DFT results

a Mg(10-10) (P6<sub>3</sub>/mmc)/Zn<sub>3</sub>Mo<sub>2</sub>O<sub>9</sub>(001) (P2<sub>1</sub>/m) stack was studied in r2SCAN+rVV10 with HSE06 band edges (remark: this method failed a lab check: a barrier's change between two metals on one substrate), where its E<sub>c</sub> − E<sub>F</sub> at the interface equals 0.875 eV and its E<sub>F</sub> − E<sub>v</sub> at the interface equals 3.53 eV.